DFT results

r²SCAN gives the (110) surface of inverse Heusler Mn2CoGa (F-43m) (4.0 Å film) a work function of 4.09 eV.
PBEsol predicts that a Cu2ThP2(11-20) slab (No. 164) (5.9 Å film) has a surface energy of 1.29 J/m².
HSE06 gives the (100) surface of NbSiSb (P4/nmm) (9.1 Å film) (remark: doubtful: it includes the strain energy of another functional's geometry) a surface energy of 1.82 J/m².
r²SCAN+D3(BJ) predicts that AgSr4 (No. 87) has a density of states within about 0.2 eV of the Fermi level of 1.159 states/eV per atom.
PBEsol predicts that a (001) surface slab of TiDyGe (about 8 Å thick) has a work function of 2.84 eV.
r²SCAN predicts that a neutral interstitial Xe atom (Xe_i) in Fe4Y3Si4 (No. 217) (33-atom cell) has a density of states within about 0.4 eV of the Fermi level of 0.637 states/eV per atom.
r²SCAN gives O substituting for N (5-fold site) in Nb4N5 (I4/m) (1 in 20) a lattice constant a of 6.883 Å, a lattice constant c of 4.287 Å, a mean distance from the doped site to its 5 nearest neighbours of 2.269 Å and a change in volume per atom of 0.266 %.
MACE-MPA-0 (machine-learned potential) gives Sb at the P position (Sb_P) (site 4 of 5) in GaIn5P5As (No. 156) (1 in 20) a substitution energy of 0.61 eV.
GW (G0W0@PBEsol) predicts that AuAgCs6O2 (No. 187) has a computed band gap of 2.26 eV.
AM05 predicts that neutral Ag on the Sb site (Ag_Sb) in BiAg4Sb (No. 216) (48-atom cell) has a density of states within about 0.4 eV of the Fermi level of 0.395 states/eV per atom.
PBEsol gives the (100) surface of In2Ga2S3Se3 (C2) (14.3 Å film) an electron affinity of 5.39 eV.
HSE06 predicts that Pd substituting for V in TaVO5 (Pnma) (1 in 4) (remark: doubtful: the moment doesn't fit the electron count, so bands are partly filled on this k-mesh) has a computed widest gap near the Fermi level of 0.205 eV, a computed gap between filled and empty levels of 0.000 eV, a net spin moment of the cell of 2 μB and a largest spin moment on one atom of 0.755 μB.
r²SCAN gives F at the N position (F_N) in Zr4BN2 (No. 63) (1 in 12) a density of states within about 0.4 eV of the Fermi level of 0.378 states/eV per atom.
HSE06 gives a fluorite-type Sn2Pt(110) slab (6.8 Å film) a work function of 4.50 eV.
HSE06 predicts that CoCeGe3 (No. 107) has a computed band gap of 0.00 eV. Experiment gives it a band gap of 0 eV (BaNiSn3 type, a metal, no gap).
B3LYP predicts that Nb at the Ge position (Nb_Ge) in ilmenite-type ZnGeO3 (No. 148) (7.14% Nb) has a computed widest gap near the Fermi level of 3.367 eV, a computed gap between filled and empty levels of 1.074 eV, a net spin moment of the cell of 1 μB and a largest spin moment on one atom of 0.555 μB.